formula	space group	system	method	work function φ [eV]
In3Pd2Sc3	P-62m	(10-10) surface, d_slab = 19.2 Å	DFT (PBEsol)	3.67